gaseous LaCl3(NMe3), name: trichloro(trimethylamine)lanthanum by ωB97M-V//ωB97X-D3(BJ) => contribution of lanthanum 5d atomic orbitals to the molecular orbital holding the excess electron in the relaxed anion 46 %, contribution of lanthanum 6s atomic orbitals to the molecular orbital holding the excess electron in the relaxed anion 33 %, fraction of the relaxed anion's excess-electron orbital outside the occupied free-atom shells 16 %, root-mean-square radius of the excess electron's orbital at the optimized anion geometry 2.5 angstrom